First-principles data

compound & symmetry & case & theory & result \\
\hline
cubic Hf$_{2}$Ru$_{6}$C & Fm$\bar{3}$m & - & r2SCAN+SOC & density of electronic states g(E) within roughly 0.4 eV on either side of the Fermi level 0.938 states/eV per atom \\
super-Cmcm InSb & - & substitutional Ag impurity at the In site (AgIn) (site 2 of 2), 1-in-12 replacement & PBEsol & density of electronic states g(E) within roughly 0.4 eV on either side of the Fermi level 0.392 states/eV per atom \\
orthorhombic ZrNbCN & Pmm2 & neutral Nb vacancy defect (VNb) (next to 4 C and 2 N), 32-atom simulation cell & r2SCAN & density of electronic states g(E) within roughly 0.4 eV on either side of the Fermi level 0.292 states/eV per atom \\
monoclinic RhNbSe$_{2}$Te$_{2}$ & Pm & substitutional Sb impurity at the Se site (SbSe) (next to 2 Nb and 1 Rh), 1-in-8 replacement & rev-vdW-DF2 & density of electronic states g(E) within roughly 0.4 eV on either side of the Fermi level 0.308 states/eV per atom \\
orthorhombic NiSbO$_{2}$ & C222$_{1}$ & neutral O vacancy defect (VO), 32-atom simulation cell & r2SCAN+rVV10 & density of electronic states g(E) within roughly 0.4 eV on either side of the Fermi level 0.161 states/eV per atom; spin polarization ratio near the Fermi energy -31.61 %; total spin magnetic moment of the cell 6.79 μ_B; max. atomic spin moment m$_{s}$ 1.122 μ_B \\
Ti6VMoC4 & R3m & neutral V interstitial, 24-atom cell & PBEsol & density of electronic states g(E) within roughly 0.4 eV on either side of the Fermi level 0.665 states/eV per atom \\
orthorhombic Fe$_{5}$Pt$_{4}$Ni$_{7}$ & Pmmm & - & GAM & density of electronic states g(E) within roughly 0.4 eV on either side of the Fermi level 0.799 states/eV per atom; spin polarization ratio near the Fermi energy -62.48 %; max. atomic spin moment m$_{s}$ 3.184 μ_B \\
trigonal Pt$_{2}$Ge & P31m & substitutional Au impurity at the Pt site (AuPt) (11-fold site), 1-in-18 replacement & PBEsol & density of electronic states g(E) within roughly 0.4 eV on either side of the Fermi level 0.179 states/eV per atom \\
trigonal Sn$_{3}$Ge$_{4}$C & P3m1 & neutral Sn vacancy defect (VSn) (site 1 of 3), 32-atom simulation cell & PBEsol & density of electronic states g(E) within roughly 0.4 eV on either side of the Fermi level 0.253 states/eV per atom \\
Hf6RuGa2 & P-62m & - & r2SCAN+SOC & density of electronic states g(E) within roughly 0.4 eV on either side of the Fermi level 0.901 states/eV per atom \\
monoclinic TiRu$_{6}$Si$_{5}$ & C2/m & neutral Si vacancy defect (VSi) (site 3 of 3), 36-atom simulation cell & r2SCAN & density of electronic states g(E) within roughly 0.4 eV on either side of the Fermi level 0.209 states/eV per atom \\
monoclinic TaMoS$_{3}$Se & Cm & - & rVV10 & density of electronic states g(E) within roughly 0.4 eV on either side of the Fermi level 0.539 states/eV per atom \\
michenerite (PdBiTe) & - & neutral Te vacancy defect (VTe), 24-atom simulation cell & r2SCAN & density of electronic states g(E) within roughly 0.4 eV on either side of the Fermi level 0.431 states/eV per atom \\
SrPtNiGa2 & P4/nmm & neutral Sr interstitial, 30-atom cell & r2SCAN+SOC & density of electronic states g(E) within roughly 0.4 eV on either side of the Fermi level 0.501 states/eV per atom \\
NbMoCr4 & F-43m & V substituting for Mo, 1 in 4 & AM05 & density of electronic states g(E) within roughly 0.4 eV on either side of the Fermi level 1.278 states/eV per atom \\
hexagonal WAl$_{5}$ & P6$_{3}$22 & substitutional As impurity at the Al site (AsAl) (site 3 of 3), 2.5% As doping & r2SCAN & density of electronic states g(E) within roughly 0.4 eV on either side of the Fermi level 0.206 states/eV per atom \\
hexagonal CaYPt$_{4}$Sn$_{2}$ & P$\bar{6}$m2 & neutral Pt vacancy defect (VPt) (next to 1 Ca, 4 Pt, 3 Sn and 3 Y), 32-atom simulation cell & LAK & density of electronic states g(E) within roughly 0.4 eV on either side of the Fermi level 0.460 states/eV per atom \\
hexagonal Sc$_{4}$InGaN$_{2}$ & P$\bar{6}$m2 & - & MS-B86bl & density of electronic states g(E) within roughly 0.4 eV on either side of the Fermi level 0.480 states/eV per atom \\
MgIn2P2 & P63/mmc & As substituting for P, 1 in 16 & SG4 & density of electronic states g(E) within roughly 0.4 eV on either side of the Fermi level 0.088 states/eV per atom \\
Fe2Ir4GaAl & P4/mmm & - & r2SCAN & density of electronic states g(E) within roughly 0.4 eV on either side of the Fermi level 0.605 states/eV per atom; spin polarization ratio near the Fermi energy -57.78 %; max. atomic spin moment m$_{s}$ 3.432 μ_B \\
La2Pt3InGa4 & C222 & Cd substituting for Ga (site 1 of 3), 1 in 12 & HSE06 & density of electronic states g(E) within roughly 0.4 eV on either side of the Fermi level 0.434 states/eV per atom \\
tetragonal Ca$_{2}$Au$_{4}$InAl$_{3}$ & P$\bar{4}$m2 & neutral Ca self-interstitial ($\mathrm{Ca_{i}}$), 30-atom simulation cell & optB88-vdW & density of electronic states g(E) within roughly 0.4 eV on either side of the Fermi level 0.420 states/eV per atom \\
triclinic Rh$_{7}$In$_{3}$ & P$\bar{1}$ & neutral Rh vacancy defect (VRh) (site 4 of 4), 30-atom simulation cell & PBEsol & density of electronic states g(E) within roughly 0.4 eV on either side of the Fermi level 1.126 states/eV per atom \\
tetragonal Cd$_{3}$SnS$_{4}$ & P4/mmm & substitutional Se impurity at the S site (SeS) (next to 5 Cd and 1 Sn), 1-in-16 replacement & PBEsol & density of electronic states g(E) within roughly 0.4 eV on either side of the Fermi level 0.139 states/eV per atom \\